K3(CO3)F (space group R-3c), (11-20) surface, ending in 2 K over O by r2SCAN meta-GGA -> tensile surface stress averaged over directions 0.1 N/m
Bi3B5O12 (space group Pnma), B vacancy, site 8d at 0.13 0.6 0.23 by HSE06 hybrid DFT -> transition level above valence band (+1/0) 1.13 eV, transition level below conduction band (+1/0) 3.56 eV, transition level above valence band (0/-1) 1.30 eV, transition level below conduction band (0/-1) 3.39 eV, transition level above valence band (-1/-3) 1.60 eV, transition level below conduction band (-1/-3) 3.10 eV
Pt2Al3 (space group P-3m1, trigonal), (0001)-oriented surface, Al-terminated, with Pt beneath by r2SCAN meta-GGA -> outer atoms move out from slab middle (Al) -0.10 Å
Y5Si1.5Sn1.5 (space group P63/mcm), random alloy by r2SCAN meta-GGA -> volume 27 Å³/atom
lead uranate (space group Pbcm, orthorhombic), substitutional F on the O site (FO), 8e site (0.3, 0.09, 0.58) by r²SCAN with HSE06 band edges -> unpaired electrons (charge +1) 0.00, unpaired electrons (charge 0) 1
Ag2In2Te3S (space group C2, monoclinic), (20-1)-oriented surface, Te-terminated, with In beneath, from the bulk band edges by r²SCAN+rVV10 -> ionization energy 5.3 eV
zincblende SiGe, Ga–B complex (GaSi–BGe), ordered alloy structure by r2SCAN meta-GGA -> lowest energy found relative to the nearest pair (charge -2, 4.6 Å apart) -0.10 eV
zincblende zinc monoselenide, diffusion of the Ga_Zn-V_Zn complex, -1 charge state by HSE06 hybrid DFT (remark: this method missed its lab check) -> migration barrier (in all three dimensions) 1.70 eV